With MACE-MPA-0 (machine-learned potential), we obtain for Hf₃Cu₂Al₇ (space group R3̄m, #166) (remark: without LO-TO splitting) a highest phonon wavenumber at q = 0 (without LO–TO splitting) of 459 1/cm.
With r²SCAN+rVV10, we obtain for a P_Se center (3-fold site) in GeSb₂SeTe₃ (space group Pm, #6) (on 1 of 4 sublattice sites) a substitution energy E_sub of 1.2 eV.
With r2SCAN, we obtain for a Cu_Fe center in epsilon-Fe (on 1 of 36 sublattice sites) an electronic DOS in a window of about ±0.4 eV centered on the Fermi energy of 0.978 states/eV per atom, a spin polarization near the Fermi level of -70.96 % and a max. atomic spin moment m_s of 2.618 μB.
Calculations on a Sb_Te center (site 2 of 2) in RbScTe₂ (space group R3m, #160) (on 1 of 14 sublattice sites) with PET-OMAD-S (machine-learned potential) yield a substitution energy E_sub of 1.9 eV.
Calculations on OsRh₄ (space group C2/m, #12) with PBEsol yield an elastic-constant Debye temperature T_D of 497.8 K.
Calculations on a (112̄0)-oriented CaHgO₂ surface (space group R3̄m, #166) (7.1-Å-thick slab) with HSE06 yield an average distance from each atom to its closest neighbor of 2.032 angstrom, a film thickness t from the outermost nuclear positions of 5.444 angstrom and a shortest nearest-neighbor distance of 1.947 angstrom.
With mBEEF, we obtain for a (0 0 1)-oriented CdGeO₃ surface (space group C2/c, #15) (10.5-Å-thick slab) an E_vac − E_VBM of 6.9 eV.
With HISS, we obtain for a neutral Mg vacancy in MgCdZn2Te4 (space group R3m) (32-atom cell) (remark: doubtful: the moment doesn't fit the electron count, so bands are partly filled on this k-mesh) a computed widest DOS gap near the Fermi level E_F of 1.777 eV, a computed E_gap (HOMO-LUMO) of 0.000 eV, a net spin magnetic moment per cell of 1.5 μB and a max. atomic spin moment m_s of 0.250 μB.
Calculations on a (1 0 0)-oriented ordered Cd₀.₄Zn₀.₆S surface (space group C2, #5) (17.6-Å-thick slab) with r2SCAN yield an EA of 4.4 eV.
Calculations on a neutral Al vacancy (site 3 of 3) in GaAl3Sb4 (space group Cc) (32-atom cell, from the pure elements) with r2SCAN yield an E_form of 3.0 eV.
With PBEsol+DMFT, we obtain for a Mn_Co center in SrVCoP₂ (space group I4̄m2, #119) (on 1 of 5 sublattice sites) a max. long-lived d moment (PM state) of 2.669 μB and a maximum instantaneous local moment of a d shell of 3.035 μB.
With SevenNet-l3i5 (machine-learned potential), we obtain for CaCo₂BP (space group I4mm, #107) a single-crystal elastic constant C44 of 28.01 GPa, a Voigt-Reuss-Hill Poisson ratio ν_VRH of 0.285, a v_L (polycrystal) of 5.351 km/s, a transverse sound velocity v_t of the polycrystalline aggregate of 2.933 km/s and an elastic-constant Debye temperature T_D of 407.7 K.
With HSE06, we obtain for a (0 0 1)-oriented ScRu₄Sn₆ surface (space group I4̄2m, #121) (4.9-Å-thick slab) (remark: doubtful: it includes the strain energy of another functional's geometry) a surface energy per unit area of 1.6 J/m².
Calculations on a (0 0 1)-oriented Ti₄NiAl₇ surface (space group Immm, #71) (12.0-Å-thick slab) with HSEsol yield an electronic DOS in a window of about ±0.2 eV centered on the Fermi energy of 0.427 states/eV per atom.
Calculations on Ca₃Ag₂Zn (space group P4/mmm, #123) with MACE-MPA-0 (machine-learned potential) yield a lowest ω_opt(Γ) (< 0 if imaginary) of 56.89 1/cm.
With HSE06, we obtain for NiSbO2 (space group C2221) (remark: doubtful: it includes the strain energy of another functional's geometry) a heat of formation of -1.0 eV atom⁻¹.
Calculations on a (001) slab of Au₂Ga₅ (~10 Å thick, indexed on the ordered crystal's axes, outermost Au replaced by Hg) with r2SCAN yield a computed E_gap of 0.0 eV.
Calculations on a S_O center (next to 2 Sc, 1 V and 1 Zn) in ScZnVO₄ (space group Imma, #74) (on 1 of 16 sublattice sites) with HSE06 yield a net spin magnetic moment per cell of 8 μB and a max. atomic spin moment m_s of 1.860 μB.
With r2SCAN, we obtain for a (1 1 0)-oriented Heusler YPd₂Sn surface (4.7-Å-thick slab) (remark: doubtful) an electronic DOS in a window of about ±0.2 eV centered on the Fermi energy of 0.536 states/eV per atom.
Calculations on a neutral Zn_Au center in IrAu₂Zn₅ (space group C2/m, #12) (32-atom host supercell) with r2SCAN yield an electronic DOS in a window of about ±0.4 eV centered on the Fermi energy of 0.272 states/eV per atom.
With HSE06, we obtain for a (0 0 1)-oriented Fe₃Pt₄Ni₂ surface (space group C2/m, #12) (7.6-Å-thick slab) (remark: doubtful: it includes the strain energy of another functional's geometry) a surface energy per unit area of 2.0 J/m².
With r2SCAN, we obtain for a S_As center (site 2 of 2) in ordered InP₀.₄As₀.₆ (space group F222, #22) (on 1 of 9 sublattice sites) a substitution energy E_sub of 0.2 eV.
Calculations on a (112̄0)-oriented HfZrBiSb surface (space group P3̄m1, #164) (8.2-Å-thick slab) with LDA yield a work function φ of 4.4 eV.
Calculations on a neutral Te vacancy (site 6 of 8) in SnGeTe2 (space group Cm) (48-atom cell) with r2SCAN yield a computed E_gap (HOMO-LUMO) of 0.121 eV.